DFT results

formula	system	method	remark	result
adsorbed NH$_{2}$NH on Ru(10$\bar{1}$5)	-	r²SCAN+rVV10//rev-vdW-DF2	the same calculation in rev-vdW-DF2 missed its lab check	ΔE$_{form}$ (ref. NH$_{3}$(g) and H$_{2}$(g)) -0.06 eV
CH2C adsorbed on Mo/Si-terminated tetragonal MoSi2(110)	-	r²SCAN+rVV10//rev-vdW-DF2	the same calculation in rev-vdW-DF2 missed its lab check	ΔE$_{form}$ (ref. CH$_{4}$(g) and H$_{2}$(g)) 1.71 eV
an O vacancy near the interface of SiO2 on Si(001) (model 2)	2.5 Å into the amorphous SiO2 from interface 1, at a site bonded to 2 Si, Fermi level at the VBM of Si, against O2 molecules	HSE06 hybrid DFT	one site in one model; not checked against measurements	defect formation energy in charge state +2 8.37 eV; defect formation energy in charge state +1 7.94 eV; defect formation energy in charge state 0 5.86 eV
interstitial O in amorphous In-Ga-Zn oxide (In:Ga:Zn = 5:1:6)	mean over sites, Fermi level at the conduction band minimum, against ½O2	r2SCAN meta-GGA	a learned potential made the glass; not checked against measurements, and a related check on crystals missed	formation energy in charge state 0 0.60 eV; formation energy in charge state -2 -0.46 eV
N/Ti-terminated TiN(100) with adsorbed CH$_{3}$C(CH)CH$_{2}$	-	RPBE//rev-vdW-DF2	the same calculation in rev-vdW-DF2 missed its lab check	ΔE$_{form}$ (ref. CH$_{4}$(g) and H$_{2}$(g)) 5.45 eV
Ni(CH3NC(CH3)NCH2)(Me-amd) adsorbed on Al/Ni-terminated NiAl(110)	Me-amd: N,N'-dimethylacetamidinate	r²SCAN+rVV10//rev-vdW-DF2	the same calculation in rev-vdW-DF2 missed its lab check	formation energy relative to Ni(s), CH$_{4}$(g), NH$_{3}$(g) and H$_{2}$(g) 8.76 eV
H(ads) on Ir(111) predosed with F to 3.9 atoms per nm²	surface cell area 1.03 nm²	RPBE//rev-vdW-DF2	the same calculation in rev-vdW-DF2 missed its lab check on clean surfaces	energy of formation from H$_{2}$(g) -0.34 eV; change in adsorption energy relative to the clean surface (positive = weaker binding) 0.04 eV
an O vacancy holding one H in amorphous In-Ga oxide (In:Ga = 1:1)	mean over sites, Fermi level at the conduction band minimum, against ½O2 and ½H2	r2SCAN meta-GGA	a learned potential made the glass; not checked against measurements; some of its traps are shallow in r2SCAN, and may ionise in a larger cell	formation energy in charge state -1 5.10 eV
chlorine interstitial defect in a-In-Ga-O, In/Ga = 2/1	at a site where it relaxes in charge state -1 to a chloride ion with one Cl–Ga bond of 2.33 Å and two Cl–In bonds of 2.64 and 2.92 Å, Fermi level at the CBM, relative to ½Cl$_{2}$	DD-PBE0	a learned potential made the glass; not checked against measurements; one site in one model; includes a lasting rearrangement of the glass	formation energy in charge state -1 -0.75 eV
V_O defect in the interface region of a-HfO$_{2}$ on a-In$_{3}$GaZn$_{2}$O$_{8}$	6.6 Å from interface 2 in a-In$_{3}$GaZn$_{2}$O$_{8}$, coordinated by 1 Ga, 1 In and 1 Zn, E$_{F}$ at the a-In$_{3}$GaZn$_{2}$O$_{8}$ VBM, chemical potential referenced to O$_{2}$ molecules	r2SCAN meta-GGA	one site in one model; the defect moves or rebonds away from this site; a nearby site is lower; a lower state of another sort isn't counted; not converged with the cell's size; a lower structure may be missing; not checked against measurements	defect formation energy in charge state +2 2.07 eV
substitutional Cl at the O site in low-density amorphous InGaZnO$_{4}$ (ρ = 5.24 g/cm³)	O site with bonds to Ga (1.81, 1.86 Å) and Zn (2.00 Å) before defect formation, ε$_{F}$ at the CBM, μ = ½E(Cl$_{2}$) and ½E(O$_{2}$)	HSE06 hybrid DFT	a learned potential made the glass; not checked against measurements; one site in one model	formation energy in charge state +1 1.65 eV
SiFI adspecies on the Si termination of Mo$_{3}$Si(110)	-	rev-vdW-DF2	this method missed its lab check	formation energy referenced to gas-phase HF, SiH$_{4}$, HI and H$_{2}$ -3.06 eV